First-principles data

Calculations on Mn_Ga in beta-Ga2O3 (charge +1, spin 3/2, on the Ga site with 6 O at a mean 2.00 Å, about Cs symmetry, nucleus: O with 2 Ga at 1.87 to 2.00 Å and 1 Mn at 1.88 Å, 1.88 Å from the atom with the most spin, mean of 2 alike) with r2SCAN on HSE06 geometries (remark: in a test radical the isotropic part was over 25% off the all-electron value) yield an a_iso(¹⁷O) of -2.55 MHz and an anisotropic ¹⁷O hyperfine coupling constant b (A∥ = a + 2b) of 3.56 MHz.

Calculations on Sb on Si's site in alpha-quartz SiO2 (space group P3221) (charge 0, spin 1/2, about C1 symmetry, nucleus: O with 1 Si at 1.61 Å and 1 Sb at 1.91 Å, 1.91 Å from the atom with the most spin) with r2SCAN on HSE06 geometries (remark: in a test radical the isotropic part was over 25% off the all-electron value) yield an a_iso(¹⁷O) of -41.3 MHz and an anisotropic ¹⁷O hyperfine coupling constant b (A∥ = a + 2b) of -3.73 MHz.

Calculations on Ga_Al in alpha-Al2O3 (space group No. 167) (charge -1, spin 1/2, about C3 symmetry, nucleus: O with 4 Al at 1.86 to 1.99 Å, 3.2 Å from the atom with the most spin, mean of 3 alike) with r2SCAN on HSE06 geometries (remark: this charge is never the stable one; in a test radical the isotropic part was over 25% off the all-electron value) yield an a_iso(¹⁷O) of -8.70 MHz and an anisotropic ¹⁷O hyperfine coupling constant b (A∥ = a + 2b) of -0.67 MHz.

Calculations on Si on Ga's site next to a vacancy of In in InGaZnO4 (space group P2/m) (Ga and Zn ordered in rows, charge -1, spin 1/2, on the In site with 6 O at a mean 2.19 Å, about C1 symmetry, nucleus: O with 1 Zn at 2.02 Å and 2 In at 2.24 Å, with the most spin) with PBEsol on HSE06 geometries yield an a_iso(¹⁷O) of -19.7 MHz, an anisotropic ¹⁷O hyperfine coupling constant b (A∥ = a + 2b) of -79.5 MHz, a ¹⁷O nuclear quadrupole coupling e²Qq/h of -6.96 MHz and a N↑ − N↓ in the atom's Voronoi cell of 0.561 electrons.

With PBEsol on HSE06 geometries, we obtain for Co_Hf in monoclinic HfO2 (charge -2, spin 3/2, about C1 symmetry, nucleus: O with 2 Hf at 1.98 to 2.00 Å and 1 Co at 2.16 Å, 2.16 Å from the atom with the most spin) an a_iso(¹⁷O) of -11.2 MHz, an anisotropic ¹⁷O hyperfine coupling constant b (A∥ = a + 2b) of -3.61 MHz, a ¹⁷O nuclear quadrupole coupling e²Qq/h of -0.65 MHz and a N↑ − N↓ in the atom's Voronoi cell of 0.065 electrons.

Calculations on a vacancy of Si next to interstitial O in 4H-SiC (space group P63mc) (4H polytype, charge +1, spin 1/2, on the hexagonal site of Si, about Cs symmetry, nucleus: O with 3 C at 1.65 to 1.66 Å, part of the defect, 2.6 Å from the atom with the most spin) with DD-PBE0 on HSE06 geometries (remark: a lower, rearranged state exists) yield an a_iso(¹⁷O) of -88.6 MHz, an anisotropic ¹⁷O hyperfine coupling constant b (A∥ = a + 2b) of -3.72 MHz, a ¹⁷O nuclear quadrupole coupling e²Qq/h of 14.6 MHz and a N↑ − N↓ in the atom's Voronoi cell of 0.043 electrons.

Calculations on V_Zr in hafnium zirconium oxide HfZrO4 (space group No. 7) (polar orthorhombic phase, Hf and Zr in alternate (001) planes, charge -3, spin 1/2, about C1 symmetry, nucleus: O with 2 Hf at 2.16 to 2.28 Å, 2 Zr at 2.17 to 2.28 Å and 1 O at 2.20 Å, 2.2 Å from the atom with the most spin) with HSE06 (remark: this charge is never the stable one) yield an a_iso(¹⁷O) of -53.1 MHz, an anisotropic ¹⁷O hyperfine coupling constant b (A∥ = a + 2b) of -28.9 MHz, a ¹⁷O nuclear quadrupole coupling e²Qq/h of -2.33 MHz, a η_EFG of 0.56, a N↑ − N↓ in the atom's Voronoi cell of 0.169 electrons and a Ns↑ − Ns↓ in the atom's PAW sphere of 0.007 electrons.